Calculated properties

With DFT-PBEsol, we obtain for zinc-blende SiGe (space group F-43m) (-2.4% biaxial strain in the (001) plane) (remark: doubtful) a κl,avg (300 K) of 100.8 W/m·K, a phonon thermal conductivity perpendicular to the c-axis at 300 K of 96.26 W/m·K, a lattice contribution to the c-axis thermal conductivity at 300 K of 109.9 W/m·K and an average κL at 300 K (isotopically pure) of 132.3 W/m·K.
With PET-OMAD-S (machine-learned potential), we obtain for epsilon-titanium(II) hydride (space group I4/mmm, tetragonal) (sheared by +2.25% between the [001] and [110] axes) a lowest optical-branch frequency at the BZ center (negative for an imaginary mode) of 1144 cm⁻¹.